bare Cu(100), C atom (in C6H18N3Sn; bonded to 3 H and N; one of 6 alike) of reacted Sn(NMe2)4 (split into C6H18N3Sn (on Cu) and C2H6N (on Cu)), coverage 0.99 per nm² / RPBE ΔSCF on r2SCAN+rVV10 geometries (remark: not checked against measurements; other products may be lower) / Fermi-referenced carbon 1s binding energy plus the adsorbate-free surface's work function, minus the 1s binding energy of carbon bonded to 3 H and N in gaseous Sn(NMe2)4: -1.14 eV
α-cristobalite SiO2(101) with 4.9 single silanols per nm², C atom (in C8H19HfN2O2; bonded to 3 H and N; one of 2 alike) of the adsorbed product of the step O-Hf(NEtMe)3* + AcOH → O-Hf(NEtMe)2(OAc)* + HNEtMe (earlier: Hf(NEtMe)4 binds at O-H and loses NEtMe as HNEtMe), coverage 0.61 per nm² / HSE06 ΔSCF on r2SCAN+rVV10 geometries (remark: not checked against measurements; the product may have lower forms) / core-level C 1s binding-energy shift relative to C bonded to 3 H and N in gaseous Hf(NEtMe)4, a mean over 4 such atoms: -0.23 eV
polar-face SiO₂/4H-SiC interface model 3, C atom (bonded to 1 H at 1.10 Å and 3 Si at 1.92 to 1.97 Å; bonded to the added H; 3.8 Å into the 4H-SiC from the interface at the Si face (0001) of 4H-SiC) at interstitial H (charge +1; 4.5 Å into the 4H-SiC from the interface at the Si face (0001) of 4H-SiC) in a stack / r2SCAN ΔSCF on HSE06 geometries (remark: atoms' shifts narrowly missed their lab check; one small model of the interface) / C 1s BE shift (reference: mean peak position inside defect-free 4H-SiC): 1.64 eV
structurally distorted (100)-oriented cubic TaN with a bare surface, C atom (in C2H6N; bonded to 3 H and N; one of 2 alike) of reacted Sn(NMe2)4 (split into C6H18N3Sn (on Ta) and C2H6N (on Ta)), surface coverage 0.65 nm⁻² / RPBE ΔSCF on r2SCAN+rVV10 geometries (remark: not checked against measurements; the thin slab distorts; the surface is metastable, as it has a lower form; the slab is probably too thin, so it may be 0.4 eV off; other products may be lower) / Fermi-referenced carbon 1s binding energy plus the adsorbate-free surface's work function, minus the 1s binding energy of carbon bonded to 3 H and N in gaseous Sn(NMe2)4: -1.77 eV
bare In₀.₅Ga₀.₅As(110) surface, C atom (bonded to 3 H and C; one of 2 alike) of intact adsorbed iPrOH, surface coverage 0.69 nm⁻² / PBEsol ΔSCF on r2SCAN+rVV10 geometries (remark: not checked against measurements; the alloy is an ordered stand-in) / core-level C 1s binding-energy shift relative to C bonded to 3 H and C in gaseous iPrOH, a mean over 2 such atoms: -0.56 eV
fluorinated monoclinic HfO₂(1̄11) with a surface F density of 18.3 × 10¹⁴ cm⁻², C atom (bonded to O and Co; C-O 1.18 Å, C-Co 1.67 Å) of intact adsorbed CoCp(CO)2, surface coverage 0.76 nm⁻² / PBEsol ΔSCF on r2SCAN+rVV10 geometries (remark: not checked against measurements; the surface is metastable, as it has a lower form; a bond of the surface opens; less sure, as electrons probably drifted into a level that the hole pulls down) / core-level C 1s binding-energy shift (relative to C bonded to O and Co in gaseous CoCp(CO)2): 0.25 eV
bare bixbyite In2O3(111), C atom (bonded to 3 H and C; 1.5 Å above the adsorbate-free surface's top heavy atom) of intact adsorbed Hf(NEtMe)4, coverage 0.56 per nm² / HSE06 ΔSCF on r2SCAN+rVV10 geometries (remark: not checked against measurements) / BE(C 1s) − BE(C 1s of C bonded to 3 H and one C in Hf(NEtMe)4 gas): 0.36 eV
chlorinated (0001) surface of α-Al₂O₃ carrying 5.1 terminal (singly bonded) Cl and 5.1 bridging OH per nm², C atom (in C4H12NSi; bonded to 3 H and C; one of 2 alike) of the adsorbed product of the step O-H* + SiH2(NEt2)2 → O-SiH2(NEt2)* + HNEt2, surface coverage 0.73 nm⁻² / PBEsol ΔSCF on r2SCAN+rVV10 geometries (remark: not checked against measurements; the product may have lower forms) / ΔEB(C 1s) versus C bonded to 3 H and C in H2Si(NEt2)2 vapour: 0.31 eV
bare AlN(101̄0) surface, C atom (bonded to 3 H and C; C-C 1.53 Å; one of 3 alike) of intact adsorbed SiH3(NiPr2), surface coverage 1.08 nm⁻² / r2SCAN ΔSCF on r2SCAN+rVV10 geometries (remark: not checked against measurements; at best metastable, as a reacted form is lower) / ΔBE(C 1s) vs. C bonded to 3 H and C in SiH₃(NiPr₂)(g): 0.38 eV / initial-state contribution to the C 1s core-level shift relative to C bonded to 3 H and C in gas-phase SiH₃(NiPr₂): 1.49 eV / C 1s BE shift due to final-state effects (ref. C bound to 3 H and C in SiH₃(NiPr₂) vapour): -1.11 eV
4H-SiC, O–H complex (O_{C}–Hᵢ), 4H polytype, charge -1, on the C site with 4 Si at 1.89 Å, atom: C with 4 Si at 1.84 to 1.89 Å, 2.3 Å from the defect / HSE06 ΔSCF on r2SCAN geometries (remark: such values missed their lab check) / C 1s core-level shift relative to the same site in the perfect crystal: -0.70 eV / C 1s XPS chemical shift vs. the mean of all carbon sites in the defect-free crystal: -0.72 eV
bare Rh(111), C atom (bonded to 3 H and Si; one of 3 alike) of intact adsorbed SiMe3(OH), coverage 1.01 per nm² / RPBE ΔSCF on r2SCAN+rVV10 geometries (remark: not checked against measurements) / core-level C 1s binding-energy shift (relative to C bonded to 3 H and Si in gaseous SiMe3(OH), after adding the adsorbate-free surface's work function): -0.91 eV
β-Si₃N₄(0001) (6.0 NH₂/nm², 6.0 NH/nm²), C atom (in a molecule with no bond to the surface; bonded to 3 H and N; one of 10 alike) of intact adsorbed Ta(NMe2)5, surface coverage 0.67 nm⁻² / HSE06 ΔSCF on r2SCAN+rVV10 geometries (remark: not checked against measurements) / ΔEb C 1s relative to C bonded to 3 H and N in PDMAT vapor: -0.72 eV
OH/H-terminated Si(100)-(2×1) (one of each per dimer, all OH on the same side of the dimer row), C atom (in C4H8O; bonded to 2 H and 2 C; one of 2 alike) of reacted butanal (inserted into a surface Si-Si bond), surface coverage 0.85 nm⁻² / PBEsol ΔSCF on r2SCAN+rVV10 geometries (remark: not checked against measurements; the surface is metastable, as it has a lower form; other products may be lower) / core-level C 1s binding-energy shift (relative to C bonded to 2 H and 2 C in gaseous butanal, a mean over 2 such atoms): -1.57 eV
uncovered (0001) face of ruthenium, C atom (bonded to 3 H and Al) of intact adsorbed AlMeCl2, surface coverage 0.99 nm⁻² / PBEsol ΔSCF on r2SCAN+rVV10 geometries (remark: not checked against measurements; at best metastable, as a reacted form is lower) / core-level C 1s binding-energy shift (relative to C bonded to 3 H and Al in gaseous AlMeCl2, after adding the adsorbate-free surface's work function): -2.36 eV
fluorinated wurtzite ZnO(0001), with 5.6 bridging F per nm², C atom (in C2H3O2; bonded to 2 O and C) of reacted acetic acid (split into C2H3O2 (on Zn) and H (on F)), surface coverage 0.92 nm⁻² / PBEsol ΔSCF on r2SCAN+rVV10 geometries (remark: not checked against measurements; the slab has an unscreened polarization field; other products may be lower; less sure, as electrons probably drifted into a level that the hole pulls down) / ΔBE(C 1s) vs. C bonded to 2 O and C in AcOH(g): -1.43 eV
hydroxylated monoclinic ZrO2(001), with 7.5 bridging OH per nm², C atom (in C6H18N3Zr; bonded to 3 H and N; one of 6 alike) of the adsorbed product of the step O-H* + Zr(NMe2)4 → O-Zr(NMe2)3* + HNMe2, coverage 0.93 per nm² / PBEsol ΔSCF on r2SCAN+rVV10 geometries (remark: not checked against measurements; the product may have lower forms) / C 1s core-level shift (CLS) vs. gas-phase Zr(NMe2)4 C bonded to 3 H and N, mean of 8 alike atoms: -0.48 eV
uncovered (110) face of tungsten, C atom (bonded to 3 H and C; C-C 1.53 Å; one of 2 alike) of intact adsorbed AlEt3, surface coverage 0.88 nm⁻² / RPBE ΔSCF on r2SCAN+rVV10 geometries (remark: not checked against measurements; at best metastable, as a reacted form is lower) / core-level C 1s binding-energy shift (relative to C bonded to 3 H and C in gaseous AlEt3, after adding the adsorbate-free surface's work function): -0.94 eV
pristine p(2×2)-reconstructed Ge(100) with buckled dimers, C atom (in C2H5; bonded to 2 H and C, and to Ge of the surface; one of 2 alike) of the adsorbed product of the step ZnEt* → Zn* + Et* (earlier: ZnEt2 dissociates at its bond to Et), surface coverage 0.78 nm⁻² / HSE06 ΔSCF on r2SCAN+rVV10 geometries (remark: not checked against measurements; the product may have lower forms) / shift in C 1s core-electron binding energy from that of C bonded to 3 H and C in gas-phase ZnEt2: -1.66 eV
amorphous InGaZnO₄ with a surface OH density of 6.9 nm⁻², C atom (in C6H17HfN2O; bonded to 2 H, N and C; C-N 1.49 Å, C-C 1.52 Å) of the adsorbed product of the step O-Hf(NEtMe)3* + H2O → O-Hf(NEtMe)2(OH)* + HNEtMe (earlier: Hf(NEtMe)4 binds at O-H and loses NEtMe as HNEtMe), surface coverage 0.86 nm⁻² / r2SCAN ΔSCF on r2SCAN+rVV10 geometries (remark: not checked against measurements; one small patch, and a learned potential made the glass; the surface is metastable, as it has a lower form; the product may have lower forms) / shift in C 1s core binding energy relative to carbon attached to 2 H, N and another C in Hf(NMeEt)4 gas: -0.66 eV / ΔEIS(C 1s) relative to C bonded to 2 H, N and C in gaseous Hf(NEtMe)4: 0.18 eV / C 1s final-state shift ΔEfs, referenced to C bonded to 2 H, N and C in the free Hf(NEtMe)4 molecule: -0.84 eV
O-terminated TiN(111) (1 ML of O on the sites of the next N layer, with H on one third of the O atoms), C atom (in C12H35HfN4; bonded to 3 H and C; one of 4 alike) of reacted Hf(NEtMe)4 (turned into C12H35HfN4 (with H3 from the slab, on O)), surface coverage 0.62 nm⁻² / r2SCAN ΔSCF on r2SCAN+rVV10 geometries (remark: not checked against measurements; an idealized termination; other products may be lower; the hole is probably overscreened in this small cell) / core-level C 1s binding-energy shift (relative to C bonded to 3 H and C in gaseous Hf(NEtMe)4, after adding the adsorbate-free surface's work function): -0.16 eV / final-state (screening) part of the C 1s shift (relative to C bonded to 3 H and C in gaseous Hf(NEtMe)4, after adding the adsorbate-free surface's work function): -1.33 eV
bare TiSi₂ (001) substrate (C54 phase), C atom (bonded to 3 H and N; one of 8 alike) of intact adsorbed Ta(NMe2)5, surface coverage 0.64 nm⁻² / r2SCAN ΔSCF on r2SCAN+rVV10 geometries (remark: not checked against measurements; the thin slab distorts; the surface is metastable, as it has a lower form; at best metastable, as a reacted form is lower; the hole is probably overscreened in this small cell) / C 1s XPS chemical shift vs. C bonded to 3 H and N in gas-phase Ta[N(CH3)2]5 (adsorbate-free surface work function added): -1.07 eV / final-state (screening) part of the C 1s shift (relative to C bonded to 3 H and N in gaseous Ta(NMe2)5, after adding the adsorbate-free surface's work function): -1.91 eV
bare Al(111), C atom (in CH3; bonded to 3 H, and to Al of the surface) of the adsorbed product of the step GaMe3 → GaMe2* + Me*, coverage 0.91 per nm² / r2SCAN ΔSCF on r2SCAN+rVV10 geometries (remark: not checked against measurements; the product may have lower forms) / chemical shift ΔEb of the C 1s core level, vacuum-referenced by adding the adsorbate-free surface's work function, relative to C bound to 3 H and Ga in an isolated Ga(CH3)3 molecule: -2.43 eV / initial-state part of the C 1s shift (relative to C bonded to 3 H and Ga in gaseous GaMe3, after adding the adsorbate-free surface's work function): 0.01 eV / final-state (screening) part of the C 1s shift (relative to C bonded to 3 H and Ga in gaseous GaMe3, after adding the adsorbate-free surface's work function): -2.44 eV
bare MgO(100) surface, C atom (in a molecule with no bond to the surface; bonded to H, 2 C and Ru; one of 8 alike) of intact adsorbed Ru(EtCp)2, surface coverage 0.71 nm⁻² / r2SCAN ΔSCF on r2SCAN+rVV10 geometries (remark: not checked against measurements) / core-level C 1s binding-energy shift (relative to C bonded to H, 2 C and Ru in gaseous Ru(EtCp)2, a mean over 8 such atoms): -0.61 eV / initial-state part of the C 1s shift (relative to C bonded to H, 2 C and Ru in gaseous Ru(EtCp)2, a mean over 8 such atoms): 0.04 eV / final-state (screening) part of the C 1s shift (relative to C bonded to H, 2 C and Ru in gaseous Ru(EtCp)2, a mean over 8 such atoms): -0.65 eV
unpassivated diamond (100) 2×1 with symmetric dimers, C atom (in CH3; bonded to 3 H, and to C of the surface) of reacted AlMe2Cl (split into CH2AlCl (on C), CH3 (on C) and H (on C)), surface coverage 0.99 nm⁻² / HSE06 ΔSCF on r2SCAN+rVV10 geometries (remark: not checked against measurements; other products may be lower) / C 1s CLS (reference: C bonded to 3 H and Al in AlMe2Cl gas): 0.46 eV